Relaxed structures from a DFT study of the reaction O-H* + BCl3 + MeNH2 → O-BCl2* + MeNH2·HCl (first ligand exchange) on α-cristobalite SiO2(101) with 4.9 single silanols per nm²

They can include metastable forms, forms that only their symmetry keeps from distorting, and reference structures, such as a clean host or a free molecule. Many lattices were held, and may come from another functional. Learned potentials proposed many of the starting structures, and made any amorphous part.

A slab (1 B, 2 Cl, 15 H, 64 O and 32 Si atoms), relaxed in r2SCAN+rVV10 with the first 40 atoms held:
114
Lattice="12.8567 0 0 -2.0524 12.6918 0 0 0 25" pbc="T T F"
H 7.08 2.814 6
H 3.353 5.987 6
H -0.375 9.16 6
H 8.755 12.333 6
H 1.73 0.184 6.474
H 10.859 3.357 6.474
H 7.132 6.53 6.474
H 3.405 9.703 6.474
O 5.86 1.102 7.332
O 2.133 4.275 7.332
O 11.262 7.448 7.332
O 7.535 10.621 7.332
Si 6.589 2.542 7.355
Si 2.862 5.715 7.355
Si -0.866 8.888 7.355
Si 8.264 12.061 7.355
Si 2.254 0.295 7.843
O 9.267 0.518 7.774
Si 11.383 3.467 7.843
O 5.539 3.691 7.774
Si 7.656 6.64 7.843
O 1.812 6.864 7.774
Si 3.929 9.813 7.843
O 10.941 10.037 7.774
O 0 2.816 7.898
O 9.129 5.989 7.898
O 5.402 9.162 7.898
O 1.675 12.335 7.898
Si 5.232 0.017 8.345
O 2.383 1.84 8.29
Si 1.505 3.19 8.345
O 11.512 5.013 8.29
Si 10.634 6.363 8.345
O 7.785 8.186 8.29
Si 6.907 9.536 8.345
O 4.058 11.358 8.29
O 7.806 2.577 8.414
O 4.078 5.75 8.414
O 0.351 8.923 8.414
O 9.481 12.096 8.414
Si 9.107 1.72 8.851
O 10.409 2.675 8.864
Si 5.38 4.894 8.852
O 6.681 5.85 8.865
Si 1.65 8.065 8.851
O 2.953 9.022 8.868
Si 10.777 11.237 8.85
O -0.772 12.188 8.868
O 5.241 0.622 9.846
O 1.536 3.829 9.824
O 10.672 7.016 9.817
O 6.924 10.18 9.823
O 8.915 1.151 10.348
O 1.448 7.483 10.347
O 10.55 10.656 10.34
O 5.197 4.325 10.354
O 0.099 2.139 11.229
O 9.218 5.336 11.207
O 5.449 8.524 11.224
Si 4.609 0.402 11.314
Si 0.869 3.564 11.264
Si 9.995 6.756 11.253
Si 6.25 9.934 11.265
O 1.724 11.696 11.313
O -0.161 4.762 11.598
O 8.969 7.953 11.589
O 5.244 11.147 11.609
O 3.611 1.627 11.655
Si 9.407 1.368 11.877
Si 5.688 4.551 11.882
Si 1.927 7.668 11.882
Si 11.031 10.845 11.872
O 10.875 0.737 12.099
O 7.158 3.935 12.128
O 3.404 7.068 12.108
O -0.357 10.192 12.06
O 9.544 2.934 12.254
O 5.803 6.119 12.255
O 2.031 9.236 12.275
Si 1.171 10.59 12.347
O -1.663 12.407 12.251
O 5.765 0.387 12.441
Si 12.42 1.101 12.361
O 2.027 3.589 12.392
Si 8.707 4.309 12.36
O 11.155 6.768 12.382
Si 4.942 7.481 12.363
O 7.411 9.925 12.389
Si -0.394 5.887 12.743
Si 8.727 9.061 12.749
O 8.351 0.613 12.828
Si 3.372 2.777 12.775
O 4.638 3.78 12.841
O 0.885 6.876 12.833
O 9.991 10.07 12.834
Si 5.07 12.254 12.79
O -0.228 1.791 13.823
O 8.935 5.018 13.812
O 5.11 8.177 13.826
O 1.407 11.214 13.84
O 3.031 2.129 14.226
H 9.837 4.963 14.163
O -0.757 5.167 14.157
H 6.01 8.216 14.18
O 8.396 8.324 14.16
O 4.978 11.557 14.242
H 0.627 1.648 14.25
H -0.38 4.294 14.321
H 8.707 7.416 14.271
H 4.713 10.633 14.288
H 3.728 1.723 14.754
B 0.882 11.605 14.995
Cl -0.821 11.417 15.377
Cl 1.937 12.35 16.198

A slab (1 B, 2 Cl, 15 H, 64 O and 32 Si atoms), relaxed in r2SCAN+rVV10 with the first 40 atoms held:
114
Lattice="12.8567 0 0 -2.0524 12.6918 0 0 0 25" pbc="T T F"
H 7.08 2.814 6
H 3.353 5.987 6
H -0.375 9.16 6
H 8.755 12.333 6
H 1.73 0.184 6.474
H 10.859 3.357 6.474
H 7.132 6.53 6.474
H 3.405 9.703 6.474
O 5.86 1.102 7.332
O 2.133 4.275 7.332
O 11.262 7.448 7.332
O 7.535 10.621 7.332
Si 6.589 2.542 7.355
Si 2.862 5.715 7.355
Si -0.866 8.888 7.355
Si 8.264 12.061 7.355
Si 2.254 0.295 7.843
O 9.267 0.518 7.774
Si 11.383 3.467 7.843
O 5.539 3.691 7.774
Si 7.656 6.64 7.843
O 1.812 6.864 7.774
Si 3.929 9.813 7.843
O 10.941 10.037 7.774
O 0 2.816 7.898
O 9.129 5.989 7.898
O 5.402 9.162 7.898
O 1.675 12.335 7.898
Si 5.232 0.017 8.345
O 2.383 1.84 8.29
Si 1.505 3.19 8.345
O 11.512 5.013 8.29
Si 10.634 6.363 8.345
O 7.785 8.186 8.29
Si 6.907 9.536 8.345
O 4.058 11.358 8.29
O 7.806 2.577 8.414
O 4.078 5.75 8.414
O 0.351 8.923 8.414
O 9.481 12.096 8.414
Si 10.779 11.239 8.847
Si 9.109 1.72 8.851
O 10.409 2.677 8.865
Si 5.377 4.892 8.852
O 6.679 5.848 8.866
Si 1.649 8.065 8.852
O 2.953 9.022 8.868
O -0.771 12.19 8.867
O 5.248 0.644 9.833
O 1.548 3.848 9.815
O 10.645 7.011 9.823
O 6.922 10.153 9.836
O 5.181 4.299 10.341
O 1.441 7.495 10.349
O 10.564 10.664 10.339
O 8.946 1.137 10.352
O 0.141 2.147 11.212
Si 4.622 0.419 11.298
Si 0.888 3.583 11.256
O 9.207 5.374 11.27
Si 10.001 6.785 11.285
O 5.462 8.551 11.339
Si 6.3 9.935 11.305
O 1.823 11.675 11.333
O 3.597 1.612 11.647
O -0.154 4.764 11.597
O 9.003 8.001 11.642
O 5.306 11.177 11.626
Si 9.473 1.385 11.866
Si 5.699 4.509 11.863
Si 1.949 7.654 11.877
Si -1.754 10.859 11.851
O -0.289 10.193 12.004
O 10.935 0.751 12.112
O 7.164 3.869 12.064
O 3.422 7.027 12.057
O 9.583 2.951 12.212
O 5.827 6.077 12.221
O -1.588 12.422 12.231
O 2.076 9.212 12.311
O 5.817 0.474 12.393
Si 12.488 1.108 12.355
O 2.05 3.617 12.381
Si 8.692 4.294 12.369
O 11.189 6.78 12.383
Si 4.955 7.422 12.392
O 7.472 9.96 12.411
Si 1.23 10.588 12.371
Si -0.374 5.887 12.75
Si 5.107 12.337 12.722
O 8.426 0.622 12.845
Si 3.37 2.769 12.766
O 4.656 3.742 12.837
O 0.915 6.865 12.838
Si 8.806 9.122 12.804
O 10.078 10.12 12.85
O -0.139 1.792 13.817
O 1.393 11.286 13.838
O 8.8 4.901 13.865
O 5.212 7.908 13.918
H 0.768 1.763 14.156
O 2.997 2.106 14.204
H 9.679 5.107 14.208
O -0.713 5.169 14.167
O 4.872 11.576 14.158
H -0.414 4.26 14.29
O 8.67 8.477 14.276
H 4.732 8.654 14.296
H 7.876 7.965 14.462
H 3.602 1.451 14.573
H 1.106 10.786 14.608
B 4.102 11.65 15.234
Cl 5.552 0.486 15.881
Cl 3.715 10.163 16.11
